Calculated properties

We ran r2SCAN on La₂Pt₄SnSi₃ in C222 and found that its lattice constant a is 6.155 Å, its lattice constant b is 6.194 Å and its lattice constant c is 10.15 Å. When neutral Hᵢ in silver bismuth tungstate in I4̄ (24-atom supercell) is calculated with DD-RSH-CAM, the computed gap between filled and empty levels is 2.559 eV, the net spin moment of the cell is 1 μB and the largest spin moment on one atom is 0.800 μB. We ran PBEsol on Hf₄IrAu in P4/mmm and found that its formation energy is -0.54 eV/atom. We ran r2SCAN+rVV10 on neutral Nᵢ in PdNiGe in P4/nmm (24-atom supercell) and found that its density of states within about 0.4 eV of the Fermi level is 0.405 states/eV per atom. When the (1 1 0) surface of RbCl₂F in P4/mmm (8.4 Å thick film) is calculated with WC, the ionization potential is 5.86 eV. When the (010) surface of HfRhAs in Pnma (7.8 Å film) is calculated with AM05, the work function is 4.05 eV. We ran PBEsol on neutral Vac_Sc in ScHf₂Pt₂ in P4/mbm (30-atom cell, μi = μi(pure element)) and found that its formation energy is 2.51 eV. We ran HSE06 on the (101̄0) surface of Ni₂CuIn₂ in P3̄m1 (7.1 Å thick film) (remark: doubtful: it includes the strain energy of another functional's geometry) and found that its surface energy is 1.47 J/m2. We ran MS-PBEl on neutral Si_Cu in Cu₂MnSiS₄ in Pmn2₁ (32-atom supercell) and found that its net spin moment of the cell is 19 μB and its largest spin moment on one atom is 4.351 μB. We ran SevenNet-l3i5 (machine-learned potential) on Pd8TeS in P-4 and found that its volume is 16.5 Å³/atom. We ran PBEsol on Ta_Cu in La₂Cu₂O₅ in Pbam (1 out of 8) and found that its substitution energy is -5.37 eV. When Co2Cu5 in C2/m is calculated with PBEsol, the shortest distance between two atoms is 2.430 Å. When the (1 1 0) surface of Cr₃CN in Cmcm (10.5 Å thick film) is calculated with HISS (remark: doubtful: it includes the strain energy of another functional's geometry), the surface energy is 2.46 J/m2. When Nb₂VAu₂ in I4/mmm is calculated with HSE06, the computed band gap is 0.00 eV. When neutral Sᵢ in Ba₄Bi₂S in C2/m (28-atom supercell) is calculated with GW (G0W0 from r2SCAN), the computed widest gap near the Fermi level is 0.877 eV and the computed gap between filled and empty levels is 0.877 eV. We ran PBEsol on germanium in R3̄m and found that its computed band gap is 0.00 eV.